Computed values

r²SCAN + Boltzmann transport with a constant relaxation time run on C15 CaAl2, r2SCAN-optimized geometry (remark: this method missed its lab check on Hall coefficients for a constant mean free path) finished: ordinary low-field Hall coefficient R_H at 295 K (negative for electrons) = 1.95 ×10⁻¹⁰ m³/C
HSE06 + Boltzmann transport with a constant mean free path run on CuHf2Si4 [Cmcm], r2SCAN cell and atomic positions, with b > a > c (remark: the same calculation in r2SCAN missed its lab check; a component's sign depends on the scattering that is assumed; so anisotropic that a polycrystal's value can lie far from the mean) finished: ordinary Hall coefficient for B ∥ a and ω_cτ ≪ 1 at 295 K (R_H < 0 for electrons) = 10.1 ×10⁻¹⁰ m³/C, ordinary low-field Hall coefficient R_H for B ∥ b at 295 K (negative for electrons) = 0.178 ×10⁻¹⁰ m³/C, ordinary weak-field Hall coefficient at 295 K with the field along the c axis (negative for electron-like carriers) = 8.23 ×10⁻¹⁰ m³/C, orientation-averaged normal Hall coefficient at 295 K (low field, negative for n-type conduction) = 6.18 ×10⁻¹⁰ m³/C
r²SCAN + Boltzmann transport with a constant relaxation time run on Ba [Im-3m], r2SCAN structure (remark: this method missed its lab check on Hall coefficients for a constant mean free path; the structure isn't fully relaxed) finished: ordinary low-field Hall coefficient R_H at 295 K (negative for electrons) = 7.72 ×10⁻¹⁰ m³/C
PBEsol + Boltzmann transport with a constant mean free path run on Pd3Be [Cmcm], r2SCAN structure, axes a < c < b (remark: the same calculation in r2SCAN missed its lab check) finished: ordinary Hall coefficient for B ∥ a and ω_cτ ≪ 1 at 295 K (R_H < 0 for electrons) = -1.62 ×10⁻¹⁰ m³/C, ordinary low-field Hall coefficient R_H for B ∥ b at 295 K (negative for electrons) = -2.27 ×10⁻¹⁰ m³/C, ordinary weak-field Hall coefficient at 295 K with the field along the c axis (negative for electron-like carriers) = -1.27 ×10⁻¹⁰ m³/C, orientation-averaged normal Hall coefficient at 295 K (low field, negative for n-type conduction) = -1.72 ×10⁻¹⁰ m³/C
r²SCAN + Boltzmann transport with a constant mean free path run on ε-titanium(II) hydride [I4/mmm], r2SCAN-optimized geometry (remark: this method missed its lab check; the bands' parts of the mean Hall coefficient nearly cancel, so unequal scattering could change even its sign) finished: ordinary Hall coefficient for B ∥ a and ω_cτ ≪ 1 at 295 K (R_H < 0 for electrons) = -1.00 ×10⁻¹⁰ m³/C, ordinary weak-field Hall coefficient at 295 K with the field along the c axis (negative for electron-like carriers) = -6.18 ×10⁻¹⁰ m³/C, orientation-averaged normal Hall coefficient at 295 K (low field, negative for n-type conduction) = -2.73 ×10⁻¹⁰ m³/C
r²SCAN + Boltzmann transport with a constant mean free path run on copper diselenide (CuSe2) [Pa-3], r2SCAN-optimized geometry (remark: this method missed its lab check) finished: ordinary low-field Hall coefficient R_H at 295 K (negative for electrons) = 2.03 ×10⁻¹⁰ m³/C
HSE06 + Boltzmann transport with a constant mean free path run on NiNbB2 [Pnma], r2SCAN-relaxed structure, b < a < c (remark: the same calculation in r2SCAN missed its lab check; so anisotropic that a polycrystal's value can lie far from the mean) finished: ordinary Hall coefficient for B ∥ a and ω_cτ ≪ 1 at 295 K (R_H < 0 for electrons) = -2.71 ×10⁻¹⁰ m³/C, ordinary low-field Hall coefficient R_H for B ∥ b at 295 K (negative for electrons) = 8.09 ×10⁻¹⁰ m³/C, ordinary weak-field Hall coefficient at 295 K with the field along the c axis (negative for electron-like carriers) = 1.38 ×10⁻¹⁰ m³/C, orientation-averaged normal Hall coefficient at 295 K (low field, negative for n-type conduction) = 2.25 ×10⁻¹⁰ m³/C
r²SCAN + SOC + Boltzmann transport with a constant relaxation time run on FeTaP [Pnma], r2SCAN-relaxed structure, b < a < c (remark: the same calculation in r2SCAN missed its lab check on Hall coefficients for a constant mean free path) finished: ordinary Hall coefficient for B ∥ a and ω_cτ ≪ 1 at 295 K (R_H < 0 for electrons) = -7.89 ×10⁻¹⁰ m³/C, ordinary low-field Hall coefficient R_H for B ∥ b at 295 K (negative for electrons) = 2.01 ×10⁻¹⁰ m³/C, ordinary weak-field Hall coefficient at 295 K with the field along the c axis (negative for electron-like carriers) = -14.8 ×10⁻¹⁰ m³/C, orientation-averaged normal Hall coefficient at 295 K (low field, negative for n-type conduction) = -6.88 ×10⁻¹⁰ m³/C
r²SCAN + Boltzmann transport with a constant relaxation time run on CuCa2 [Pnma], r2SCAN-relaxed structure, b < a < c (remark: this method missed its lab check on Hall coefficients for a constant mean free path; without dispersion, so weakly bound layers or chains may lie too far apart) finished: ordinary Hall coefficient for B ∥ a and ω_cτ ≪ 1 at 295 K (R_H < 0 for electrons) = -1.32 ×10⁻¹⁰ m³/C, ordinary low-field Hall coefficient R_H for B ∥ b at 295 K (negative for electrons) = 0.805 ×10⁻¹⁰ m³/C, ordinary weak-field Hall coefficient at 295 K with the field along the c axis (negative for electron-like carriers) = 1.39 ×10⁻¹⁰ m³/C, orientation-averaged normal Hall coefficient at 295 K (low field, negative for n-type conduction) = 0.293 ×10⁻¹⁰ m³/C
r²SCAN + Boltzmann transport with a constant mean free path run on Pt2LuB [P6_222], r2SCAN-optimized geometry (remark: this method missed its lab check; the mean Hall coefficient's sign depends on the scattering that is assumed) finished: ordinary Hall coefficient for B ∥ a and ω_cτ ≪ 1 at 295 K (R_H < 0 for electrons) = 23.7 ×10⁻¹⁰ m³/C, ordinary weak-field Hall coefficient at 295 K with the field along the c axis (negative for electron-like carriers) = 13.7 ×10⁻¹⁰ m³/C, orientation-averaged normal Hall coefficient at 295 K (low field, negative for n-type conduction) = 20.4 ×10⁻¹⁰ m³/C
r²SCAN + Boltzmann transport with a constant relaxation time run on η-Sn4Au [Ccce], r2SCAN cell and atomic positions, with b > a > c (remark: this method missed its lab check on Hall coefficients for a constant mean free path) finished: ordinary Hall coefficient for B ∥ a and ω_cτ ≪ 1 at 295 K (R_H < 0 for electrons) = 1.28 ×10⁻¹⁰ m³/C, ordinary low-field Hall coefficient R_H for B ∥ b at 295 K (negative for electrons) = -1.45 ×10⁻¹⁰ m³/C, ordinary weak-field Hall coefficient at 295 K with the field along the c axis (negative for electron-like carriers) = -0.489 ×10⁻¹⁰ m³/C, orientation-averaged normal Hall coefficient at 295 K (low field, negative for n-type conduction) = -0.219 ×10⁻¹⁰ m³/C
PBEsol + Boltzmann transport with electron-phonon scattering run on PdBaAs [P-6m2] (remark: the same calculation in r2SCAN missed its lab check on Hall coefficients for a constant mean free path; without dispersion, so weakly bound layers or chains may lie too far apart; so anisotropic that a polycrystal's value can lie far from the mean) finished: ordinary Hall coefficient for B ∥ a and ω_cτ ≪ 1 at 295 K (R_H < 0 for electrons) = 3.52 ×10⁻¹⁰ m³/C, ordinary weak-field Hall coefficient at 295 K with the field along the c axis (negative for electron-like carriers) = 5.35 ×10⁻¹⁰ m³/C, orientation-averaged normal Hall coefficient at 295 K (low field, negative for n-type conduction) = 4.13 ×10⁻¹⁰ m³/C, phonon-limited Hall mobility at 295 K from direction-averaged transport coefficients = 12 cm²/(V s)
r²SCAN + Boltzmann transport with a constant relaxation time run on La2PI2 [P-3m1], r2SCAN structure (remark: this method missed its lab check on Hall coefficients for a constant mean free path; without dispersion, so weakly bound layers or chains may lie too far apart; so anisotropic that a polycrystal's value can lie far from the mean; numerically unsure, as it hardly conducts in one direction) finished: ordinary Hall coefficient for B ∥ a and ω_cτ ≪ 1 at 295 K (R_H < 0 for electrons) = -3.99 ×10⁻¹⁰ m³/C, ordinary weak-field Hall coefficient at 295 K with the field along the c axis (negative for electron-like carriers) = -8.58 ×10⁻¹⁰ m³/C, orientation-averaged normal Hall coefficient at 295 K (low field, negative for n-type conduction) = -5.52 ×10⁻¹⁰ m³/C
HSE06 + Boltzmann transport with a constant mean free path run on LiPtAl2 [Fm-3m], r2SCAN structure (remark: the same calculation in r2SCAN missed its lab check) finished: ordinary low-field Hall coefficient R_H at 295 K (negative for electrons) = 2.31 ×10⁻¹⁰ m³/C
LAK + Boltzmann transport with a constant mean free path run on L21 InAg2La, r2SCAN-optimized geometry (remark: the same calculation in r2SCAN missed its lab check; the lattice has imaginary phonons at 295 K in one or more functionals) finished: ordinary low-field Hall coefficient R_H at 295 K (negative for electrons) = 2.51 ×10⁻¹⁰ m³/C
PBEsol + Boltzmann transport with a constant relaxation time run on Sr2LiGe3 [Fmmm], r2SCAN-optimized geometry with lattice parameters a < b < c (remark: the same calculation in r2SCAN missed its lab check on Hall coefficients for a constant mean free path; the mean Hall coefficient's sign depends on the scattering that is assumed; so anisotropic that a polycrystal's value can lie far from the mean) finished: ordinary Hall coefficient for B ∥ a and ω_cτ ≪ 1 at 295 K (R_H < 0 for electrons) = -0.562 ×10⁻¹⁰ m³/C, ordinary low-field Hall coefficient R_H for B ∥ b at 295 K (negative for electrons) = -26.1 ×10⁻¹⁰ m³/C, ordinary weak-field Hall coefficient at 295 K with the field along the c axis (negative for electron-like carriers) = 27.9 ×10⁻¹⁰ m³/C, orientation-averaged normal Hall coefficient at 295 K (low field, negative for n-type conduction) = 0.414 ×10⁻¹⁰ m³/C
r²SCAN + Boltzmann transport with a constant relaxation time run on Cd2Au4Ca [I4/mmm], r2SCAN-optimized geometry (remark: this method missed its lab check on Hall coefficients for a constant mean free path; a component's sign depends on the scattering that is assumed) finished: ordinary Hall coefficient for B ∥ a and ω_cτ ≪ 1 at 295 K (R_H < 0 for electrons) = 2.09 ×10⁻¹⁰ m³/C, ordinary weak-field Hall coefficient at 295 K with the field along the c axis (negative for electron-like carriers) = 4.28 ×10⁻¹⁰ m³/C, orientation-averaged normal Hall coefficient at 295 K (low field, negative for n-type conduction) = 2.82 ×10⁻¹⁰ m³/C
PBEsol + Boltzmann transport with a constant mean free path run on RhNbP [Pnma], r2SCAN-relaxed structure, b < a < c (remark: the same calculation in r2SCAN missed its lab check; a component's sign depends on the scattering that is assumed) finished: ordinary Hall coefficient for B ∥ a and ω_cτ ≪ 1 at 295 K (R_H < 0 for electrons) = -0.276 ×10⁻¹⁰ m³/C, ordinary low-field Hall coefficient R_H for B ∥ b at 295 K (negative for electrons) = -5.52 ×10⁻¹⁰ m³/C, ordinary weak-field Hall coefficient at 295 K with the field along the c axis (negative for electron-like carriers) = -2.03 ×10⁻¹⁰ m³/C, orientation-averaged normal Hall coefficient at 295 K (low field, negative for n-type conduction) = -2.61 ×10⁻¹⁰ m³/C
r²SCAN + Boltzmann transport with a constant relaxation time run on alpha-gold monoselenide, r2SCAN-relaxed structure, b < c < a (remark: this method missed its lab check on Hall coefficients for a constant mean free path; without dispersion, so weakly bound layers or chains may lie too far apart; a component's sign depends on the scattering that is assumed; so anisotropic that a polycrystal's value can lie far from the mean; numerically unsure, as it hardly conducts in one direction) finished: orientation-averaged normal Hall coefficient at 295 K (low field, negative for n-type conduction) = -22.0 ×10⁻¹⁰ m³/C
r²SCAN + Boltzmann transport with a constant relaxation time run on Ru3Y2Ge5 [Ibam], r2SCAN cell and atomic positions, with b > a > c (remark: this method missed its lab check on Hall coefficients for a constant mean free path; the mean Hall coefficient's sign depends on the scattering that is assumed; so anisotropic that a polycrystal's value can lie far from the mean) finished: ordinary Hall coefficient for B ∥ a and ω_cτ ≪ 1 at 295 K (R_H < 0 for electrons) = -1.29 ×10⁻¹⁰ m³/C, ordinary low-field Hall coefficient R_H for B ∥ b at 295 K (negative for electrons) = 12.6 ×10⁻¹⁰ m³/C, ordinary weak-field Hall coefficient at 295 K with the field along the c axis (negative for electron-like carriers) = 11.5 ×10⁻¹⁰ m³/C, orientation-averaged normal Hall coefficient at 295 K (low field, negative for n-type conduction) = 7.61 ×10⁻¹⁰ m³/C
RPBE + Boltzmann transport with electron-phonon scattering run on B2 AuY [Pm-3m] (remark: the same calculation in r2SCAN missed its lab check on Hall coefficients for a constant mean free path) finished: ordinary low-field Hall coefficient R_H at 295 K (negative for electrons) = 0.813 ×10⁻¹⁰ m³/C, lattice-scattering-limited Hall mobility at 295 K = 3.6 cm²/(V s)
r²SCAN + SOC + Boltzmann transport with a constant mean free path run on D019 Cd3Mg, r2SCAN-optimized geometry (remark: the same calculation in r2SCAN missed its lab check) finished: ordinary Hall coefficient for B ∥ a and ω_cτ ≪ 1 at 295 K (R_H < 0 for electrons) = 1.49 ×10⁻¹⁰ m³/C, ordinary weak-field Hall coefficient at 295 K with the field along the c axis (negative for electron-like carriers) = 0.774 ×10⁻¹⁰ m³/C, orientation-averaged normal Hall coefficient at 295 K (low field, negative for n-type conduction) = 1.25 ×10⁻¹⁰ m³/C
r²SCAN + SOC + Boltzmann transport with a constant mean free path run on Pd5Bi2 [C2/m], r2SCAN structure, axes b < c < a (remark: the same calculation in r2SCAN missed its lab check) finished: orientation-averaged normal Hall coefficient at 295 K (low field, negative for n-type conduction) = 1.40 ×10⁻¹⁰ m³/C
PBEsol + Boltzmann transport with electron-phonon scattering run on full-Heusler SnNi2Lu (remark: the same calculation in r2SCAN missed its lab check on Hall coefficients for a constant mean free path) finished: ordinary low-field Hall coefficient R_H at 295 K (negative for electrons) = 3.60 ×10⁻¹⁰ m³/C, lattice-scattering-limited Hall mobility at 295 K = 8.9 cm²/(V s)